Computed values

Formula; System; Method; Remark; Result
gas-phase reaction Si(NHtBu)(OMe)3 → Si(NH2)(OMe)3 + Me2C=CH2; -; PBE0-D3(BJ); not checked against measurements; "reaction enthalpy at 298 K 71.5 kJ/mol; reaction entropy at 298 K and 1 bar 195 J/(mol K)"
gas-phase reaction PhMe → cyclo[CCHCHCHCHCH] + CH3; -; r²SCAN+rVV10//PBE0-D3(BJ); not checked against measurements; reaction enthalpy at 298 K 397.6 kJ/mol
gas-phase reaction SiI(CH3)3 → Si(CH3)3 + I; -; RPBE//PBE0-D3(BJ); not checked against measurements; reaction enthalpy at 298 K 295.7 kJ/mol
the gas-phase protolysis AlH(CH3)2 + HI → AlH(CH3)I + CH4; -; PBE0-D3(BJ)//ωB97X-D3(BJ); -; reaction enthalpy at 298 K -159.1 kJ/mol
protolysis reaction RhCl(CO)2(g) + (CH3)3CNH2(g) → Rh((CH3)3CNH)(CO)2(g) + HCl(g); -; PBE0-D3(BJ)//ωB97X-D3(BJ); the same calculation in ωB97M-V missed its lab check on transition metals' reaction enthalpies; reaction enthalpy at 298 K 66.8 kJ/mol
gas-phase reaction Al(CH3CH(CH3)O)(CH3)2 + Si(O)(OSiH3)3 → Al(CH3C(CH3)O)(CH3)2 + Si(OH)(OSiH3)3; "second reactant: a molecular model of a non-bridging oxygen, which is an Si-O radical; surface modeled: silica"; CCSD(T)//ωB97X-D3(BJ); "not checked against measurements; the pair has a much lower bound form, so the molecule may stay on the site instead"; reaction enthalpy at 298 K -124.9 kJ/mol
gas-phase reaction CHICO → CHI + CO; -; RPBE//PBE0-D3(BJ); "not checked against measurements; a ground state's spin is unsure"; reaction enthalpy at 298 K 275.2 kJ/mol
gas-phase reaction Rh(MeCp)(CO)2 + NH3 → Rh(NH2)(CO)2 + MeCpH; -; CCSD(T)//PBE0-D3(BJ); not checked against measurements; reaction enthalpy at 298 K 190.9 kJ/mol
gas-phase reaction of Cu(dmap)2 with atomic hydrogen to give Cu(CH3N(CH3)CHCH(CH3)O)(dmap) and H2; dmap: 1-dimethylamino-2-propoxide; r²SCAN-D4//ωB97X-D3(BJ); the same calculation in ωB97M-V missed its lab check on transition metals' reaction enthalpies; reaction enthalpy at 298 K -121.0 kJ/mol
gas-phase ligand exchange Cu(dmap)2 + BH3 → CuH(dmap) + BH2OCH(CH2N(CH3)2)(CH3); dmap: 1-dimethylamino-2-propoxide; PW6B95-D3(BJ)//ωB97X-D3(BJ); not checked against measurements; reaction enthalpy at 298 K -55.8 kJ/mol
gas-phase conversion of CuCl to Cu(CH3O) via protonolysis by CH3OH with release of HCl; -; PW6B95-D3(BJ)//ωB97X-D3(BJ); the same calculation in ωB97M-V missed its lab check on transition metals' reaction enthalpies; reaction enthalpy at 298 K 130.4 kJ/mol
gas-phase reaction AlH(CH3)Cl → AlH(CH3) + Cl; -; CCSD(T)//PBE0-D3(BJ); not checked against measurements; reaction enthalpy at 298 K 503.9 kJ/mol
the gas-phase reaction vtms → Si(CH2)(CH3)2 + C2H4; vtms: vinyltrimethylsilane, SiC5H12; ωB97M-V//PBE0-D3(BJ); not checked against measurements; reaction enthalpy at 298 K 221.0 kJ/mol
the gas-phase reaction ZrCp2Me2 + H2O → ZrCp2Me(OH) + CH4; -; ωB97M(2)//PBE0-D3(BJ); not checked against measurements; reaction enthalpy at 298 K -157.9 kJ/mol
gas-phase reaction SbH3 + HF → SbH2F + H2; -; CCSD(T)//PBE0-D3(BJ); not checked against measurements; reaction enthalpy at 298 K -8.5 kJ/mol
gas-phase ligand exchange MoCp(CO)2(NO) + AlH3 → MoH(CO)2(NO) + AlH2Cp; -; CCSD(T)//ωB97X-D3(BJ); not checked against measurements; reaction enthalpy at 298 K 256.0 kJ/mol
gas-phase reaction AlMe2(NEtMe) → AlHMe2 + MeN=CHMe; -; r²SCAN-D4//PBE0-D3(BJ); not checked against measurements; reaction enthalpy at 298 K 169.2 kJ/mol
gas-phase reaction Nb(NMe2)5 + SiH4 → NbH(NMe2)4 + SiH3(NMe2); -; ωB97M(2)//PBE0-D3(BJ); not checked against measurements; reaction enthalpy at 298 K 24.3 kJ/mol
the gas-phase reaction Hf(OMe)4 → HfH(OMe)3 + HCHO; -; r²SCAN-D4//PBE0-D3(BJ); not checked against measurements; reaction enthalpy at 298 K 253.3 kJ/mol
gas-phase reaction TiCl4 + Si(CH3)(OSiH3)3 → Ti(CH3)Cl3 + SiCl(OSiH3)3; "second reactant: a molecular model of a methyl; surface modeled: a low-k organosilicate"; ωB97M-V//ωB97X-D3(BJ); not checked against measurements; "reaction enthalpy at 298 K 56.6 kJ/mol; Gibbs energy of reaction at 100 °C and 1 bar 41.9 kJ/mol; Gibbs energy of reaction at 200 °C and 1 bar 38.6 kJ/mol; Gibbs energy of reaction at 300 °C and 1 bar 35.3 kJ/mol; Gibbs energy of reaction at 400 °C and 1 bar 32.1 kJ/mol"
the gas-phase reaction IrCl3 + NH3 → IrCl2(NH2) + HCl; -; r²SCAN-D4//PBE0-D3(BJ); not checked against measurements; reaction enthalpy at 298 K 3.1 kJ/mol
oxidative addition Rh(acac)(g) + Si2H6(g) → Rh(SiH3)2(acac)(g); acac: acetylacetonate; r²SCAN-D4//ωB97X-D3(BJ); "the same calculation in ωB97M-V missed its lab check on transition metals' reaction enthalpies; a ground state's spin is unsure; a species has a lower, rearranged form; the bond is only partly broken in the product"; reaction enthalpy at 298 K -281.0 kJ/mol
gas-phase reaction Al(CH3CH(CH2)CH3)2Cl → Al(CH3CH(CH2)CH3)2 + Cl; -; ωB97M(2)//PBE0-D3(BJ); not checked against measurements; reaction enthalpy at 298 K 516.0 kJ/mol
vapor-phase conversion of NbBr5 and Si2H6 into NbHBr4 and SiH3SiH2Br by exchange of ligands; -; r²SCAN-D4//ωB97X-D3(BJ); not checked against measurements; reaction enthalpy at 298 K 21.1 kJ/mol